Computed values

Crystal & Case & Method & Remark & Result \\
\hline
amorphous In-Ga-Zn oxide (In:Ga:Zn = 10:1:1) & In atom (bonded to 6 O at 2.09 to 2.26 Å), defect-free, quenched sample 3 & r2SCAN with semicore states & such values missed their lab check, which had only other elements; a learned potential made the glass & QCC C_Q for In-115 164 MHz \\
bilayer of GaSe-type In2SSe (Se-In-In-S from the bottom) on InSe in AbbA BccB stacking & registry given bottom first, anions in caps, strained to a shared lattice constant a & LDA & not checked against measurements & computed band-gap energy 1.1 eV \\
non-crystalline SiO$_{2}$ carrying 4.1 OH per nm² of surface & adsorbed product of the step O-H* + HfCl4 → O-HfCl3* + HCl, coverage = 0.69/nm2 & r2SCAN on r2SCAN+rVV10 geometries & one small patch, and a learned potential made the glass; the surface is metastable, as it has a lower form; the product may have lower forms & change in the vacuum energy level from the adsorbate-free to the adsorbate-covered surface 0.57 eV \\
Mn-doped m-HfO$_{2}$ (P21/c), 6.25 cat% Mn, with 3.12% compensating O vacancies & fully relaxed Hf$_{30}$Mn$_{2}$O$_{62}$ supercell, one special quasi-random structure & PBEsol & not checked against measurements & shortest lattice parameter of the pseudocubic cell 5.106 Å; intermediate-length cell edge in the pseudocubic setting 5.151 Å; longest pseudocubic axis 5.280 Å \\
α-GaN & H at an interstitial site neighboring P on the N site, charge +1, Cs symmetry, local vibrational mode: the highest of 6 found about its light atoms, mainly a stretch of N-H & RPBE at r2SCAN's lattice & the structure may be metastable in r2SCAN & harmonic vibrational wavenumber 3208 cm^-1 \\
symmetric W(110)/a-Al$_{2}$O$_{3}$/W(110) capacitor structure & the stack's interface 2 & PBEsol & one small model of the interface; the same calculation in HSE06 failed its lab check on electron barriers & hole Schottky barrier height at the metal/oxide interface 2.88 eV \\
H-covered Si(001)-2×1 & reaction GeH3SiH3(g) + H* → SiH3* + GeH4(g) (exchange with a surface group; the two bonds swap partners) at a surface Ge atom next to Ge, 2.36 nm² cell & HSE06-D3(BJ)//r2SCAN+rVV10 & its k-points omit Γ, so the gap may be too wide & computed electronic gap of the thin slab model with its surface states prior to the reaction step 2.42 eV; ε$_{HOMO}$ of the starting slab relative to the vacuum level -5.62 eV; lowest unoccupied energy level of the starting slab with respect to vacuum -3.20 eV; computed band gap E$_{g}$ of the thin slab with surface states at the transition-state geometry 1.98 eV; computed final-state band gap E$_{g}$ of the thin slab (with surface states, without any gas-phase product) 2.42 eV; highest occupied level of the slab relative to the vacuum level after the reaction and removal of any gaseous product -5.61 eV \\
a free-standing (001) film of 12 cation layers cut from monoclinic (P21/c) Hf0.5Zr0.5O2 & Hf and Zr in alternate planes, bare & r2SCAN+rVV10 & not checked against measurements & interlayer spacing between cation layers 1 and 2 (numbered from the surface with the higher vacuum level) 2.642 Å; interlayer spacing between cation layers 2 and 3 (numbered from the surface with the higher vacuum level) 2.628 Å; interlayer spacing between cation layers 3 and 4 (numbered from the surface with the higher vacuum level) 2.617 Å; interlayer spacing between cation layers 4 and 5 (numbered from the surface with the higher vacuum level) 2.612 Å; interlayer spacing between cation layers 5 and 6 (numbered from the surface with the higher vacuum level) 2.610 Å; interlayer spacing between cation layers 6 and 7 (numbered from the surface with the higher vacuum level) 2.608 Å \\
gaseous CuCl & name: copper monochloride & CCSD(T)//ωB97X-D3(BJ) & - & IE_v 10.13 eV \\
an O vacancy near the interface of SiO2 on Si(001) & 0.0 Å into the Si from interface 1, total charge 0, reaction: Si-Si + HF → Si-F + H-Si & RPBE & one path at one site in one model; an end point may not be fully relaxed; more than one step, with one saddle converged; not checked against measurements & transition-state energy, E$_{TS}$, with the bare neutral site and HF in the gas phase as the energy zero 1.92 eV \\
freestanding (001) film of orthorhombic TiO$_{2}$ (brookite, space group Pbca) with a thickness of 3 cation layers & pristine surface, indexed using lattice parameters 9.2, 5.4 and 5.1 Å & r2SCAN+rVV10 & not checked against measurements; it may have no barrier to the lower form; these methods wrongly put other TiO2 phases below rutile; only metastable & total energy minus that of the bulk rutile (P42/mnm) phase 761.9 meV per cation \\
gas-phase dissociative ionization e⁻ + RuCp(CO)2 → RuCp(CO) + CO⁺ + 2 e⁻ & - & B2GP-PLYP-D3(BJ)//ωB97X-D3(BJ) & not checked against measurements & thermochemical reaction threshold ΔE(0 K) 16.54 eV \\